Calculated properties

At the HSE06 hybrid DFT level, the (010) facet of NaSnF2Br [P21/m, monoclinic] (film 4.0 angstroms in thickness) shows a calculated lowest direct band-gap energy E_dir of 5.063 eV.
At the DFT (PBEsol) level, the (100) facet of Cd4HgS4Se [Imm2, orthorhombic] (film 8.3 angstroms in thickness) shows a calculated lowest direct band-gap energy E_dir of 1.246 eV.
According to HISS, the (010) facet of Ba3Sc2Bi4 [C2/m, monoclinic] (film 4.9 angstroms in thickness) has a calculated lowest direct band-gap energy E_dir of 1.380 eV.
At the HSE06 hybrid DFT level, Li4CuNCl2 [Immm] shows a calculated lowest direct band-gap energy E_dir of 2.479 eV.
According to DFT-LDA, the (100) surface of AgCd2AlS4 [I-42m] (5.7 Å film) has a calculated lowest direct band-gap energy E_dir of 1.475 eV.
At the DFT-LDA level, the (100) facet of Cd4ZnS4Te [I-4m2, tetragonal] (film 4.1 angstroms in thickness) shows a calculated lowest direct band-gap energy E_dir of 1.377 eV.
According to HSE06 hybrid DFT, the (111) facet of vacancy-ordered double perovskite rubidium hexachlorozirconate (film 5.8 angstroms in thickness) has a calculated lowest direct band-gap energy E_dir of 5.162 eV.
At the HSE06+D3 level, a sheet of CdBr2 [P63mc] (1 layer) shows a calculated lowest direct band-gap energy E_dir of 4.546 eV. When bulk CdBr2 (R-3m) is measured, the band gap is 4.5 eV.